First-principles data

Al6CoRh3Ru2 (Pmmm), -2% strain applied along the [001] axis by DFT (PBE) => longest Rh bond length in the first coordination shell 3.018 angstrom, average lateral strain 0.540 %
Co11Rh (Pmm2) by DFT (PBEsol) => longest Rh bond length in the first coordination shell 2.524 angstrom
Ru2Rh (Cmcm), -1.6% uniaxial strain along [100] by DFT (r2SCAN) => longest Rh bond length in the first coordination shell 2.733 angstrom, average lateral strain 0.393 %
CoRhFe2 (Cmcm), +3% biaxial strain parallel to (001) by DFT (PBE) => longest Rh bond length in the first coordination shell 3.020 angstrom, ε⊥ (normal to the (001) plane) -2.462 %
Al4Co2RhRu (Pmm2), -0.8% strain applied along the [010] axis by DFT (PBEsol) => longest Rh bond length in the first coordination shell 2.962 angstrom, average lateral strain 0.202 %
FeRhPtAl (Pmmm), at 4.5 GPa by DFT (PBEsol) => longest Rh bond length in the first coordination shell 2.807 angstrom, relative volume variation -1.982 %
Rh2Ag3LiO6 (C2/m), +4.5% strain applied along the [001] axis by DFT (PBE) => longest Rh bond length in the first coordination shell 2.015 angstrom, average lateral strain -1.755 %
Al8CuRh2Ti (Cmmm), -1.5% strain applied along the [001] axis by DFT (PBE) => longest Rh bond length in the first coordination shell 2.745 angstrom, average lateral strain 0.202 %
Al6Cu2Rh (C2/m), pressurized to 10 GPa by DFT (r2SCAN) => longest Rh bond length in the first coordination shell 2.737 angstrom, relative volume variation -7.419 %
RhRu5 (C2/m), +0.8% biaxial strain parallel to (001) by DFT (r2SCAN) => longest Rh bond length in the first coordination shell 2.737 angstrom, ε⊥ (normal to the (001) plane) -0.367 %
Rh3Li (Imm2), +0.8% biaxial strain parallel to (100) by DFT (PBE) => longest Rh bond length in the first coordination shell 2.750 angstrom, ε⊥ (normal to the (100) plane) -0.455 %
RhIrO4 (Pmn21), +1.5% uniaxial strain along [100] by DFT (PBEsol) => longest Rh bond length in the first coordination shell 1.994 angstrom, average lateral strain -0.505 %